First-principles data

[DD-PBE0 on HSE06 geometries] 4H-silicon carbide [#186], B on the Si site paired with vanadium on the Si site, 4H polytype, charge -1, spin 1/2, on the hexagonal site of Si and the quasi-cubic site of Si, about C1 symmetry, nucleus: Si with 4 C at 1.88 to 1.90 Å, 3.01 Å from the atom with the most spin (remark: the isotropic part lacks core polarization): A_iso(²⁹Si) = -24.2 MHz, axial component b of the ²⁹Si hyperfine tensor (A∥ = a + 2b) = -1.15 MHz
[r2SCAN on HSE06 geometries] β-silicon nitride, Rh interstitial defect, charge 0, spin 1/2, about C1 symmetry, nucleus: Si with 4 N at 1.74 to 1.76 Å, 2.52 Å from the atom with the most spin (remark: the isotropic part lacks core polarization): A_iso(²⁹Si) = 5.91 MHz, axial component b of the ²⁹Si hyperfine tensor (A∥ = a + 2b) = 0.38 MHz
[PBEsol on HSE06 geometries] diamond cubic silicon, Bi–vacancy pair (E center), charge -1, spin 1, about C3v symmetry, nucleus: Si with 4 Si at 2.36 to 2.37 Å, 3.92 Å from the atom with the most spin, mean of 6 alike (remark: the isotropic part lacks core polarization): A_iso(²⁹Si) = -7.14 MHz, axial component b of the ²⁹Si hyperfine tensor (A∥ = a + 2b) = -1.72 MHz